Simulation summary

C8 Hf3 Nb1 Ta4 (space group #8), neutral Hf monovacancy (VHf) (site 3 of 3), 48-atom host supercell, chemical potentials taken from the elemental phases / HSE (remark: doubtful: it includes the strain energy of another functional's geometry) / formation energy 6.63 eV
Al2 K1 Nb1 O6 (space group #15), neutral Nb monovacancy (VNb), 40-atom host supercell, chemical potentials taken from the elemental phases / HSE (remark: doubtful: it includes the strain energy of another functional's geometry) / formation energy 16.75 eV
Mg1 O8 Si2 Zn3 (space group #44), neutral Zn monovacancy (VZn) (4-fold site), 28-atom host supercell, chemical potentials taken from the elemental phases / r²SCAN+D4 (remark: doubtful: it includes the strain energy of another functional's geometry) / formation energy 5.58 eV
Mg3HgZn4Te8 (space group P3m1), neutral Zn-on-Mg antisite (site 2 of 3), 48-atom cell, from the pure elements / GGA-PBEsol / formation energy 0.82 eV
fluorite-type plutonium dihydride, neutral interstitial C atom (Cᵢ), 24-atom supercell, H-rich conditions / MACE-MPA-0 (machine-learned potential) (remark: not the ground state) / formation energy 0.73 eV
Cd1 Mg3 O7 Zn3 (space group #8), neutral antisite Cd on the Mg sublattice (CdMg) (site 1 of 3), 28-atom host supercell, chemical potentials taken from the elemental phases / MACE-MPA-0 (machine-learned potential) / formation energy 3.45 eV
ZrCo4Pd (space group F-43m), neutral Zr-on-Pd antisite, 24-atom cell, from the pure elements / GGA-PBEsol / formation energy -0.81 eV
Cl1 O4 Y3 (space group #63), neutral O monovacancy (VO) (site 1 of 3), 32-atom host supercell, chemical potentials taken from the elemental phases / GGA-PBEsol / formation energy 6.63 eV
Bi1 Cl6 Mg1 Rb1 (space group #149), neutral interstitial Li atom (Liᵢ), 27-atom host supercell, chemical potentials taken from the elemental phases / LDA (remark: doubtful: it includes the strain energy of another functional's geometry) / formation energy -1.07 eV
As4 Te3 (space group #12), neutral As monovacancy (VAs) (site 3 of 4), 42-atom supercell, As-rich conditions / MS0 (remark: doubtful: it includes the strain energy of another functional's geometry) / formation energy 1.58 eV
C1 Si1 V2 (space group #194), neutral Si monovacancy (v_Si), 32-atom host supercell, chemical potentials taken from the elemental phases / r²SCAN / formation energy 1.65 eV
In5 Ir1 Zr1 (space group #123), neutral In monovacancy (VIn) (11-fold site), 28-atom host supercell, chemical potentials taken from the elemental phases / r²SCAN / formation energy 0.72 eV